Computed values

Formula; Symmetry; System; Functional; Remark; Result
Co2HfSi2; I4/mmm; -; SCAN; -; average DOS within approximately ±0.2 eV of the Fermi level 0.389 states/eV per atom
ScBS3(100) surface; I-4m2; 3.4 Å thin film; PBE; -; electron affinity 4.52 eV
hexagonal lanthanum(III) chloride; -; neutral Li at an interstitial site, 24-site supercell, μ_La at the La-rich limit; MACE-MPA-0 (machine-learned potential); -; energy of formation -0.85 eV
MnBiInTe4; R3m; sheet, 1 layer; PBE+D3(BJ); -; total magnetic moment per atom 0.70 μB per atom
Bi4SeS3I4; Pm; -; LDA; -; "vt (polycrystal) 1.295 km s⁻¹; Debye temperature (elastic) 139.3 K"
MoHfS4; P-6m2; -; PBE; -; average DOS within approximately ±0.4 eV of the Fermi level 0.154 states/eV per atom
Al3PAs2; Cc; neutral Al vacancy (site 2 of 3), 36-atom cell; r²SCAN; doubtful: the moment doesn't fit the electron count, so bands are partly filled on this k-mesh; "net μ_spin per cell 1.556 Bohr magnetons; largest local magnetic moment (spin contribution) 0.201 Bohr magnetons"
1T-titanium diselenide; -; 2D slab, layer number N = 1; optB88-vdW; -; E_vac − EF 5.61 eV
TiSi; Cmmm; Zr substituting for Ti, 1 in 16; PBE; -; "a 3.661 Å; b 4.248 Å; c lattice constant 3.813 Å; ⟨dNN⟩ (dopant site, 12-fold coordination) 2.842 Å; relative change in volume per atom 1.597 %"
In2Ga3Sb5; C2; -; PBE; -; calculated energy of the lowest unoccupied state relative to the highest occupied state 0.024 eV
Ta2NbWO6; Cm; -; LDA; -; atomic volume 10.9 Å^3/atom
vanadium dioxide(B); -; (001) surface plane, 18.5 Å thin film; PBE; -; "average DOS within approximately ±0.2 eV of the Fermi level 0.431 states/eV per atom; degree of spin polarisation around EF 99.13 %; largest local magnetic moment (spin contribution) 0.972 Bohr magnetons"